Q: What does r²SCAN+rVV10 give for O-site Ge (site 1 of 2) in trirutile Ta2VO6 (1 in every 24 substituted) (remark: not the ground state)?
A: The ΔE_sub is 9.41 eV.

Task: estimate the DFT-PBEsol result for a (110) slab of Ba2Pt3 (about 7 Å thick, with silver in place of the outermost platinum).
Answer: workfunction 2.92 eV

Task: estimate the vdW-DF-cx result for Mg6ZnGa [C2/m, no. 12].
Answer: density of states within about 0.4 eV of the Fermi energy 0.393 states/eV per atom

Task: estimate the DFT (r2SCAN) result for neutral O in an interstitial position in LaFe3Ge2 [P6_3/mmc, no. 194] (36-atom supercell) (remark: doubtful: the cell's symmetry or starting geometry may have kept it from a lower structure).
Answer: maximum displacement of a host atom from its unrelaxed position 0.113 Å

Task: estimate the r²SCAN+rVV10 result for Li2Tl [Cmcm, no. 63].
Answer: density of states within about 0.4 eV of the Fermi energy 0.274 states/eV per atom

Q: What does hybrid DFT (HSE06) give for As substituting for Se (site 2 of 3) in La3CuSiSe7 [P63] (1 in 14) (remark: doubtful: it includes the strain energy of another functional's geometry)?
A: The ΔE_sub is 2.63 eV.

Task: estimate the WC result for the (10-10) surface of Pb5SnS4Se2 [P-3m1] (7.3 Å film) (remark: doubtful: it includes the strain energy of another functional's geometry).
Answer: E_surf 0.52 J m-2

Task: estimate the DFT-PBEsol result for a neutral Ni vacancy defect (site 1 of 2) in MgZn2-type UNi2 (36-atom supercell).
Answer: density of states within about 0.4 eV of the Fermi energy 1.828 states/eV per atom, near-E_F spin polarization 22.80 %, net spin magnetic moment per cell 14.9 Bohr magnetons and maximum spin magnetic moment on a single atom 1.078 Bohr magnetons

Task: estimate the rVV10 result for Nb3TeCl7 [P-3m1].
Answer: harmonic mean of the directional hole effective masses 2.280 mₑ

Task: estimate the DFT (r2SCAN) result for CsK3Te2Cl8I4 [P-4m2, no. 115].
Answer: conduction-band effective mass 0.46 mₑ

Task: estimate the DFT-PBEsol result for Te-site I in Pd5Ag2Te [I4mm, no. 107] (1 in every 4 substituted).
Answer: density of states within about 0.4 eV of the Fermi energy 0.510 states/eV per atom

Q: What does PET-OMat-S (machine-learned potential) give for V4O2HF7 [P1, no. 1]?
A: The Hill-averaged shear modulus G_H is 33.99 GPa, the Young's modulus (Voigt–Reuss–Hill average) is 86.19 GPa, the Γ-point frequency of the computational cell's topmost phonon branch is 1443 cm-1, the VRH Poisson's ratio is 0.268, the polycrystalline P-wave velocity is 5.501 km s⁻¹ and the polycrystalline transverse sound velocity is 3.097 km s⁻¹.

Task: estimate the r²SCAN+SOC result for the (100) surface of TiNb5 [Cmmm] (6.9 Å film) (remark: doubtful: it includes the strain energy of another functional's geometry).
Answer: E_surf 2.15 J m-2

Task: estimate the r²SCAN+D3(BJ) result for a free-standing 2D crystal of RhTeCl [C2/m, no. 12] (1L nanosheet).
Answer: conduction-band effective mass 0.44 mₑ

Task: estimate the DFT-PBEsol result for a neutral Sb vacancy defect (next to 2 Sc and 4 Y) in Y5Sc3Sb8 [R-3m, no. 166] (32-site supercell, all Δμ = 0 relative to the elemental phases).
Answer: formation energy 3.02 eV

Q: What does DFT (r2SCAN) give for As-site Te (next to 2 Hf, 4 Pd and 1 Ti) in Hf2TiPd4As4 [Pm, no. 6] (1 in every 16 substituted)?
A: The cell parameter a is 6.509 Å, the b-axis lattice constant is 3.875 Å, the lattice constant c is 7.689 Å, the ⟨d⟩ from the doped site to its 7 NNs is 2.798 Å and the change in average atomic volume is 1.002 %.

Task: estimate the DFT-PBEsol result for neutral B in an interstitial position in Ni5Si [Pmmn, no. 59] (24-atom supercell).
Answer: density of states within about 0.4 eV of the Fermi energy 0.991 states/eV per atom, net spin magnetic moment per cell 0.000 Bohr magnetons and maximum spin magnetic moment on a single atom 0.000 Bohr magnetons

Q: What does PBEsol+SOC give for In-site Cr in hexagonal InGaO3 (1 in every 6 substituted)?
A: The net spin magnetic moment per cell is 2.999 Bohr magnetons, the maximum spin magnetic moment on a single atom is 2.824 Bohr magnetons and the maximum absolute m_orb over all atomic sites is 0.038 Bohr magnetons.

Task: estimate the BLYP result for the (100) surface of BaRh2GaAs [I4mm] (8.4 Å film).
Answer: workfunction 3.46 eV

Task: estimate the PET-MAD-S 1.6 (machine-learned potential) result for the In2AlAsSb2 (100) surface [I-4m2, no. 119] (film thickness 8.8 Å).
Answer: E_surf 0.54 J m-2

Task: estimate the MACE-MPA-0 (machine-learned potential) result for the BaPdGe3 (100) surface [I4mm, no. 107] (film thickness 9.1 Å).
Answer: E_surf 0.62 J m-2

Q: What does vdW-DF2 give for the (100) surface of MnCu4S5 [I-4] (4.0 Å film)?
A: The density of states within about 0.2 eV of the Fermi energy is 0.423 states/eV per atom, the near-E_F spin polarization is 18.38 % and the maximum spin magnetic moment on a single atom is 1.851 Bohr magnetons.

Task: estimate the CAM-B3LYP result for NaSbSe2 [C2/m, no. 12].
Answer: calculated E_g 3.57 eV
In experiments on NaSbSe2 (Fm-3m), the band gap is 1.3 eV (298 K, approximate).

Q: What does PBEsol+SOC give for the CoPtNi2Al4 (110) surface [P4mm, no. 99] (film thickness 4.1 Å)?
A: The net magnetization is 0.19 Bohr magnetons per atom.

Task: estimate the PBEsol+DMFT result for Cr2MoVN4 [P-6m2, no. 187].
Answer: maximum PM-phase persistent d-shell moment 0.632 Bohr magnetons, max. d-shell μ_inst 1.983 Bohr magnetons and quasiparticle mass enhancement 1.665

Q: What does DFT (r2SCAN) give for the (001) surface of RhGa4 [P-421c] (9.7 Å film)?
A: The workfunction is 4.52 eV.

Task: estimate the DFT (r2SCAN) result for Bi4SeS [P-3m1].
Answer: cell parameter a 4.193 Å and lattice constant c 24.25 Å

Q: What does r²SCAN+SOC give for Hf3Zr5N8 [R-3m]?
A: The density of states within about 0.4 eV of the Fermi energy is 0.299 states/eV per atom.

Q: What does BEEF-vdW give for Ba-site Lu (site 2 of 2) in six-layer hexagonal barium ruthenate (1 in every 6 substituted) (remark: doubtful: it includes the strain energy of another functional's geometry)?
A: The ΔE_sub is -0.15 eV.

Q: What does r²SCAN+D3(BJ)-ATM give for a neutral Nb vacancy in Sr3Nb2O7 [I4/mmm] (24-atom cell, from the pure elements)?
A: The formation energy is 5.94 eV.

Q: What does rev-vdW-DF2 give for a free-standing 2D crystal of ZrTiSe4 [C2/m, no. 12] (layer count 2)?
A: The energy of cleavage is 0.38 J m-2.

Task: estimate the DFT-PBEsol result for neutral Hf on the Mn site in HfNbMnCo [F-43m, no. 216] (32-atom supercell).
Answer: density of states within about 0.4 eV of the Fermi energy 0.811 states/eV per atom, near-E_F spin polarization 15.55 %, net spin magnetic moment per cell 6.633 Bohr magnetons and maximum spin magnetic moment on a single atom 0.859 Bohr magnetons